Calculated properties

## CsGeSeS2 (P1)
r2SCAN+D3(BJ)-ATM results
average high-frequency dielectric constant: 4.054
n_avg (long-wavelength limit, mean over directions): 2.014

## BaSrCa2Sn2 (No. 31)
PBEsol results
average volume per atom: 35.2 Å^3/atom

## K2Ca2BiAs (No. 99), -0.75% biaxial strain in the (001) plane
PBEsol results
average volume per atom: 35.7 Å^3/atom

## rock-salt niobium(IV) carbide (No. 225), +1.5% uniaxial strain along [111]
MEAM (force field) results
lowest ω_opt(Γ) (< 0 if imaginary): 514.4 cm-1

## KNO3 (R3m), +1% biaxial strain in the (10-10) plane, other dimensions held
HSE06@PBE results
theoretical energy band gap: 5.16 eV

## VNi2Pd (No. 123)
PET-OMat-S (machine-learned potential) results
average volume per atom: 12.5 Å^3/atom

## NbCu (Pmmn)
PBEsol results
average volume per atom: 14.8 Å^3/atom

## carbon (No. 166), +2.4% uniaxial strain along [0001]
GFN1-xTB (tight binding) results
ΔE vs. the undeformed cell: 0.380 meV atom⁻¹
longitudinal stress in uniaxial tension (+) or compression (−): 0.552 GPa